First-principles data

[DFT (PBEsol)] CoCu [Pm-3m, no. 221]: ΔEf = 0.3 eV/atom
[TPSS] Sr2TiSnO6 [P4/mmm], +3.38% shear strain between [001] and [100]: elastic strain energy = 4.401 meV atom⁻¹, shear stress component = 3.225 GPa
[PET-OMat-S (machine-learned potential)] PtIrGeSi [P4mm, no. 99]: polycrystalline shear modulus in the Voigt-Reuss-Hill approximation = 48.56 GPa, E_VRH = 133.8 GPa, elastic tensor component C11 = 199.3 GPa, elastic tensor component C12 = 187.7 GPa, elastic tensor component C13 = 137.2 GPa, elastic tensor component C33 = 341.7 GPa
[DFT (PBEsol)] NbAg [R-3m]: ΔEf = 0.3 eV/atom
[r2SCAN+rVV10] Bi2FeAlO6 [Pmm2, no. 25], +2% biaxial strain in the (001) plane (remark: not the ground state; doubtful): orientationally averaged effective hole mass (harmonic average) = 2.329 m_e
[DFT (PBEsol)] HgMnTe2 [Cm]: ΔEf = 0.0 eV/atom
[r2SCAN meta-GGA] NbRh3 [Pm-3m, no. 221]: frequency of the lowest Γ-point optical mode (negative values denote imaginary frequencies) = 147.6 cm-1
[DFT (PBEsol)] BaBi2Te4, two-dimensional structure, on the lattice of PbBi2Te4: electron band mass = 0.11 m_e